First-principles data

With r2SCAN meta-GGA, we obtain for a Zn atom (bonded to 4 O; 3.75 Å from the defect) at interstitial H (charge -1; as H on metal; nearest metals Ga at 1.7 Å, Zn at 1.7 Å, Zn at 3.4 Å, In at 3.6 Å and Zn at 3.6 Å) in low-density amorphous structure of InGaZnO4 at 4.75 grams per cubic centimetre (remark: such values missed their lab check; a learned potential made the glass; usually not the lowest form at this charge) a C_Q(⁶⁷Zn) of -27.2 MHz and an electric field gradient asymmetry parameter of 0.66.